Computed values

single carbon adatom on the bare NiSi(010) surface indexed in the Pnma setting with b as the smallest lattice parameter | RPBE (remark: the same calculation in r2SCAN+rVV10 missed its lab check on barriers; the thin slab distorts; the surface is metastable, as it has a lower form) | hopping diffusion barrier in the second easiest direction 1.470 eV
a single Pd adatom on bare tetragonal W2N(001), of the β-Mo2N type | rev-vdW-DF2 (remark: the same calculation in r2SCAN+rVV10 missed its lab check on barriers; the surface is metastable, as it has a lower form) | hopping diffusion barrier in the second easiest direction 1.435 eV